a single manganese adatom at an A-type step, with its square microfacet, on Ru(0001) was studied in r2SCAN+rVV10 (remark: this method missed its lab check on barriers; the program warned about an electronic state; the slab's magnetism may be an artefact), where its Ea for step descent by exchange (initial state at the upper step edge) equals 0.842 eV and its EES (exchange), descent saddle relative to terrace saddle equals 0.942 eV.